[RPBE//r²SCAN+rVV10] fluorine-passivated α-Al2O3(0001) with 10.2 fluorine atoms per nm², reaction Al(CH3)2* + F* + Al(CH3)3(g) → Al(CH3)3* + AlF(CH3)2(g) at a top Al atom (originally bonded to 3 F and 3 O), in a rebuilt form of the surface, 1.37 nm² cell (remark: not checked against measurements; a state may be metastable; the starting site has a lower form; the surface has many rebuilt forms, and lower ones may exist): reaction energy of the ligand's uptake = 0.04 eV
[RPBE//r²SCAN+rVV10] CuCl2(001) surface, reaction Cu(NH3)* + NH3(g) → Cu(NH3)2* at a top Cu atom (originally bonded to 4 Cl), 1.67 nm² cell (remark: not checked against measurements; a lower magnetic state may exist; a state may be metastable; its electronic state is in doubt): reaction energy of the ligand's uptake = -0.22 eV
[r²SCAN+rVV10] LaCl3(10-10) surface, reaction La(CO)* + CO(g) → La(CO)2* at a top La atom (originally bonded to 8 Cl), 1.96 nm² cell (remark: not checked against measurements; a state may be metastable): reaction energy of the ligand's uptake = -0.10 eV
[rev-vdW-DF2//r²SCAN+rVV10] Cu(111) with one atom added on the surface, reaction CuBr* + PMe3(g) → CuBr(PMe3)* at the added Cu atom (originally bonded to 3 Cu), 1.37 nm² cell (remark: not checked against measurements): reaction energy of the ligand's uptake = -1.68 eV
[r²SCAN+rVV10] HfF4(100), reaction HfCl2* + F* + HCl(g) → HfCl3* + HF(g) at a top Hf atom (originally bonded to 6 F), 1.52 nm² cell (remark: not checked against measurements; a state may be metastable): reaction energy of the ligand's uptake = 0.60 eV
[HSE06-D3(BJ)//r²SCAN+rVV10] chlorinated monoclinic HfO2(-111), with 9.2 Cl per nm², reaction Hf* + Cl* + iPrOH(g) → Hf(OiPr)* + HCl(g) at a top Hf atom (originally bonded to 4 O and 3 Cl), 1.31 nm² cell (remark: not checked against measurements; a state may be metastable; includes the strain of a crowded layer; may include a rearrangement of the surface): reaction energy of the ligand's uptake = -0.26 eV
[rev-vdW-DF2//r²SCAN+rVV10] bare bixbyite-type In2O3(111), reaction In(Me2amd)2* + H(Me2amd)(g) → In(Me2amd)3* + H* (on O) (Me2amd = N,N'-dimethylacetamidinate) at a top In atom (originally bonded to 5 O), 1.78 nm² cell (remark: not checked against measurements; a state may be metastable): reaction energy of the ligand's uptake = -1.02 eV
[rev-vdW-DF2//r²SCAN+rVV10] MgCl2(10-14), reaction Mg* + Cl* + H2(g) → MgH* + HCl(g) at a top Mg atom (originally bonded to 5 Cl), 1.56 nm² cell (remark: not checked against measurements): reaction energy of the ligand's uptake = 2.12 eV
[rev-vdW-DF2//r²SCAN+rVV10] pristine β-Ga2O3(010), reaction Ga* + H(Me2amd)(g) → Ga(Me2amd)* + H* (on O) (Me2amd = N,N'-dimethylacetamidinate) at a top Ga atom (originally bonded to 3 O), 1.37 nm² cell (remark: not checked against measurements; the surface is metastable, as it has a lower form): reaction energy of the ligand's uptake = -3.30 eV
[HSE06-D3(BJ)//r²SCAN+rVV10] amorphous HfOF2 model, reaction HfCl2* + F* + SiCl4(g) → HfCl3* + SiFCl3(g) at a top Hf atom (originally bonded to 6 F), 1.39 nm² cell (remark: not checked against measurements; one site of one small amorphous model): reaction energy of the ligand's uptake = -0.23 eV
[r²SCAN+rVV10] surface-fluorinated wurtzite ZnO(10-10), θ(F) = 11.9 nm⁻², reaction Zn* + NMe3(g) → Zn(NMe3)* at a top Zn atom (originally bonded to 4 F and 1 O), 1.34 nm² cell (remark: not checked against measurements; a state may be metastable; the surface is metastable, as it has a lower form): reaction energy of the ligand's uptake = -1.26 eV
[rev-vdW-DF2//r²SCAN+rVV10] (-111)-oriented β-ZrF4 surface, reaction Zr* + F* + SiCl4(g) → ZrCl* + SiFCl3(g) at a top Zr atom (originally bonded to 6 F), 1.80 nm² cell (remark: not checked against measurements): reaction energy of the ligand's uptake = -0.19 eV